Calculated properties

formula & symmetry & functional & volume [Å³ per atom] \\
\hline
Sc$_2$BiAsO$_6$ & R3m & MS-B86bl & 15.3 \\
SiS & Cmc2$_1$ & rVV10 & 22.4 \\
Ti$_2$PtAl$_3$ & Cmmm & TM & 15.2 \\
In$_2$Ga$_2$TeSe$_5$ & Cm & rVV10 & 28.0 \\
Ba$_6$ZrSe$_5$S$_3$ & Fmm2 & PBEsol & 34.2 \\
Mg$_2$PbS$_3$ & P$\bar{3}$m1 & WC & 20.1 \\
KBrF2 & P63/mmc & PBEsol & 23.8 \\
K$_3$TeH & Pm$\bar{3}$m & PBEsol & 29.6 \\
MnCo2 & Fd-3m & r2SCAN+rVV10 & 12.1 \\
InB3P2As2 & P3m1 & r²SCAN & 16.0 \\
CdIn5 & P4/mmm & r²SCAN & 25.5 \\
InAl4AsSb4 & R3m & SOGGA & 28.7 \\